DFT results

We ran r2SCAN+rVV10 on the band of the bend of OH bonded to two Hf (the highest in wavenumber of 4 such; one mode per cell) at the reacting site before the step O-H* + O-MoO2Cl* → (O)2MoO2* + HCl (earlier: MoO2Cl2 binds at O-H and loses Cl as HCl) on OH-covered monoclinic HfO2(-111) (2.3 terminal OH nm⁻², 2.3 bridging OH nm⁻²) (slab model with a cell area of 1.3 nm²) (remark: not checked against measurements; other bonds also changed, which the equation doesn't show) and found that its IR band intensity per simulation cell (electric field along the surface normal) is 0.5 km/mol.